formula	case	functional	remark	Rh-O distance in the transition state (breaking bond) [Å]	O-H distance in the transition state (forming bond) [Å]	magnitude of the transition state's imaginary frequency (rigid slab) [cm-1]	net Bader charge on the adsorbate in the transition state [e]	zero-point correction to the forward barrier [eV]
the reaction Rh(acac)* + H* → Rh* + Hacac* on Rh(211)	Hacac: acetylacetone (enol), acac: acetylacetonate	rev-vdW-DF2	the saddle is only one stage's, and another may be higher; DFT didn't follow the whole path	2.01	1.53	730	-0.21	-0.10